## normal spinel MgAl₂O₄, Ti incorporated on the Al sublattice (TiAl)
DFT-r2SCAN results
Bader charge of the Ti atom (defect charge +1): 2.37 e
Bader charge of the Ti atom (defect charge 0): 2.00 e
Bader charge of the Ti atom (defect charge -1): 1.52 e